First-principles data

* cubic VCaO3, at p = 12 GPa: DFT-PBE (remark: doubtful) magnetic moment 0.07 μB/atom
* barium iron niobium oxide Ba2FeNbO6 (space group P4/mmm, No. 123), uniaxially strained by +3.6% along [001]: DFT (r2SCAN) (remark: not the ground state) magnetic moment 0.47 μB/atom
* cadmium manganese zinc telluride CdMn2ZnTe4 (space group Cm, No. 8): DFT-PBEsol magnetic moment 1.25 μB/atom
* intermetallic CoRuCu4 (space group P4/mmm, No. 123): DFT (r2SCAN) magnetic moment 0.73 μB/atom
* MnZnSeTe (space group P3m1): DFT-PBE (remark: not the ground state) magnetic moment 1.19 μB/atom
* intermetallic Fe2Co3Pt3 (space group P4mm, No. 99), [100] axis strained by +1%, remaining dimensions unchanged: DFT-PBEsol magnetic moment 1.46 μB/atom
* rhombohedral FeBiO3, (0001) in-plane biaxial strain of +1.5%: TPSS magnetic moment 0.00 μB/atom; vs measured: FeBiO3 (perovskite): saturation moment per atom = 0.01 μB (in a saturating field, 5 K, weak ferromagnetism of canted antiferromagnet, epitaxial film, SQUID magnetometry)
* HfVO4 (space group P-4m2): DFT (r2SCAN) magnetic moment 0.17 μB/atom
* hafnium cobalt nickel silicide HfCoNiSi2 (space group I-4m2, No. 119), (110) in-plane biaxial strain of +3.6%: DFT-PBE magnetic moment 0.10 μB/atom
* chromium nitride CrN (space group I4/mmm, No. 139), (001) in-plane biaxial strain of +0.5%: DFT (LDA) magnetic moment 0.00 μB/atom
* Mn3Ir2Al3 (space group P-6m2), -2% uniaxial strain along [0001]: DFT-PBE magnetic moment 1.21 μB/atom
* iron cobalt boride FeCoB (space group Ima2, No. 46): DFT (LDA) magnetic moment 0.88 μB/atom